Computed values

Q: What does PET-OMat-S (machine-learned potential) give for rhombohedral MoZrNbN<sub>2</sub> (#160)?
A: The formation energy is -1.0 eV per atom.

Task: estimate the LDA result for monoclinic BiIn<sub>5</sub>S<sub>2</sub>Te<sub>7</sub> (#8) (remark: doubtful: it includes the strain energy of another functional's geometry).
Answer: formation energy -0.2 eV per atom

Q: What does MACE-MPA-0 (machine-learned potential) give for monoclinic Ti<sub>2</sub>Al<sub>2</sub>C<sub>3</sub> (#12)?
A: The formation energy is -0.4 eV per atom.

Task: estimate the rev-vdW-DF2 result for trigonal Ta<sub>2</sub>WVO<sub>8</sub> (#156) (remark: doubtful).
Answer: formation energy -2.3 eV per atom